DFT results

Hf3ZrGe4Sb4 [I4mm], at 2 GPa | DFT-HSE06 | density of states within about 0.4 eV of the Fermi level: 0.270 states/eV per atom
orthorhombic Ca2Co4B4ON [Cmmm], +2.4% strain applied along the [100] axis | DFT-r2SCAN | density of states within about 0.4 eV of the Fermi level: 0.515 states/eV per atom | energy relative to the unstrained cell: 5.563 meV/atom | uniaxial stress, positive in tension: 6.972 GPa
monoclinic ordered Hf1.75Zr0.25Al [Cm] | HISS | density of states within about 0.4 eV of the Fermi level: 0.386 states/eV per atom | energy of mixing from Zr2Al and Hf2Al in the P-62m structure: 2.866 meV/atom
orthorhombic ZrTiPd [Cmcm] | DFT-PBEsol | density of states within about 0.4 eV of the Fermi level: 0.773 states/eV per atom | shear modulus (Hill average): 50.45 GPa | Young's modulus (Hill average): 135.3 GPa | highest zone-centre vibration of the computed cell: 269.2 cm⁻¹ | energy of mixing from Zr2Pd and Ti2Pd in the I4/mmm structure: 38.31 meV/atom | Poisson's ratio (Hill average): 0.341
tetragonal TaRh2Al3 [P4/mmm] | mBEEF | density of states within about 0.4 eV of the Fermi level: 0.327 states/eV per atom
Ba2IrAgN [P4/mmm] | DFT (LDA) | density of states within about 0.4 eV of the Fermi level: 0.360 states/eV per atom
trigonal Ni8Li3Cu [P-3m1] | DFT-HSE06 | density of states within about 0.4 eV of the Fermi level: 0.333 states/eV per atom | spin polarisation near the Fermi level: -30.10 % | largest spin moment on one atom: 0.961 μB
InPbTe [C2/m] | r2SCAN+rVV10 | density of states within about 0.4 eV of the Fermi level: 0.186 states/eV per atom | highest zone-centre vibration of the computed cell: 170.9 cm⁻¹
orthorhombic Sc2ZrPt3 [Immm] | DFT-PBEsol | density of states within about 0.4 eV of the Fermi level: 0.505 states/eV per atom
cubic MoIr3 [Pm-3m] | DFT-PBEsol | density of states within about 0.4 eV of the Fermi level: 0.797 states/eV per atom | shear modulus (Hill average): 235.2 GPa | Young's modulus (Hill average): 582.6 GPa | elastic constant C11: 619.6 GPa | elastic constant C12: 246.9 GPa | elastic constant C44: 274.9 GPa
orthorhombic CaPd2SiAs [Fmm2] | DFT-PBEsol | density of states within about 0.4 eV of the Fermi level: 0.460 states/eV per atom
orthorhombic ordered Hf3Te1.5Se0.5 [Amm2] | DFT (LDA) | density of states within about 0.4 eV of the Fermi level: 0.547 states/eV per atom
monoclinic In3GaAs2NSb [Cm] | DFT-r2SCAN | density of states within about 0.4 eV of the Fermi level: 0.174 states/eV per atom
AuSn [I4/mmm] | DFT-PBEsol | density of states within about 0.4 eV of the Fermi level: 0.455 states/eV per atom
orthorhombic Co2RhNi3Mg6 [Immm], +2% (001) biaxial strain | TM | density of states within about 0.4 eV of the Fermi level: 0.753 states/eV per atom | energy relative to the unstrained cell: 7.007 meV/atom | mean in-plane stress, positive in tension: 4.176 GPa
1T-platinum(IV) selenide | rev-vdW-DF2 | density of states within about 0.4 eV of the Fermi level: 0.233 states/eV per atom
orthorhombic TaTiCo4Al4 [Cmmm] | DFT (LDA) | density of states within about 0.4 eV of the Fermi level: 0.903 states/eV per atom | spin polarisation near the Fermi level: -35.74 % | largest spin moment on one atom: 1.304 μB
perovskite strontium ferrate(IV) | TPSS | density of states within about 0.4 eV of the Fermi level: 0.242 states/eV per atom | spin polarisation near the Fermi level: -31.85 % | largest spin moment on one atom: 2.878 μB [lab value: ordered moment = 2.7 μB (cubic perovskite, for Fe, spiral order, near-stoichiometric oxygen)]
orthorhombic Y4As3S [Cmmm] | DFT-PBEsol | density of states within about 0.4 eV of the Fermi level: 0.218 states/eV per atom | shear modulus (Hill average): 58.25 GPa | Young's modulus (Hill average): 142.9 GPa | highest zone-centre vibration of the computed cell: 245.3 cm⁻¹ | Poisson's ratio (Hill average): 0.226 | longitudinal speed of sound in a polycrystal: 5.451 km/s
rhombohedral LiCa3Ru2Ga6 [R3m] | DFT-r2SCAN | density of states within about 0.4 eV of the Fermi level: 0.531 states/eV per atom | highest zone-centre vibration of the computed cell: 328.7 cm⁻¹ | energy of mixing from Ca2RuGa3 and Li2RuGa3 in the R-3m structure: 8.959 meV/atom
orthorhombic LaCoNiAs2 [F222] | TM | density of states within about 0.4 eV of the Fermi level: 0.686 states/eV per atom | spin polarisation near the Fermi level: -33.29 % | largest spin moment on one atom: 0.896 μB
monoclinic SbTe5 [P2/m] | DFT-HSE06 | density of states within about 0.4 eV of the Fermi level: 0.359 states/eV per atom
orthorhombic ordered Hf0.5Ti0.5Nb4 [Cmmm] | DFT-HSE06 | density of states within about 0.4 eV of the Fermi level: 1.168 states/eV per atom | energy of mixing from TiNb4 and HfNb4 in the Fmmm structure: 3.816 meV/atom
NiPt2Ag3Bi6 [R-3] | HSEsol | density of states within about 0.4 eV of the Fermi level: 0.294 states/eV per atom | energy of mixing from PtAgBi2 and NiAgBi2 in the P-3m1 structure: 1.290 meV/atom
orthorhombic TaNb2V2 [Cmcm] | DFT (LDA) | density of states within about 0.4 eV of the Fermi level: 1.505 states/eV per atom
rhombohedral ScMnFeCo3 [R3m] | DFT-r2SCAN | density of states within about 0.4 eV of the Fermi level: 0.656 states/eV per atom | spin polarisation near the Fermi level: -58.01 % | highest zone-centre vibration of the computed cell: 368.6 cm⁻¹ | largest spin moment on one atom: 3.844 μB | energy of mixing from ScMnFe4 and ScMnCo4 in the F-43m structure: -53.12 meV/atom
orthorhombic AgAu2SF2 [Immm] | DFT-PBEsol | density of states within about 0.4 eV of the Fermi level: 0.173 states/eV per atom | highest zone-centre vibration of the computed cell: 338.8 cm⁻¹
tetragonal Pt3AuZn2 [P4/mmm] | DFT-r2SCAN | density of states within about 0.4 eV of the Fermi level: 0.299 states/eV per atom
orthorhombic RhPt3B4 [C222] | AM05 | density of states within about 0.4 eV of the Fermi level: 0.260 states/eV per atom
monoclinic ordered Ba0.5Ca0.5AuZn [C2/m] | OFR2 | density of states within about 0.4 eV of the Fermi level: 0.581 states/eV per atom
orthorhombic Sc3SiSe2 [Immm] | HISS | density of states within about 0.4 eV of the Fermi level: 0.266 states/eV per atom
monoclinic FrRbSe2S2 [C2/m] | SG4 | density of states within about 0.4 eV of the Fermi level: 0.461 states/eV per atom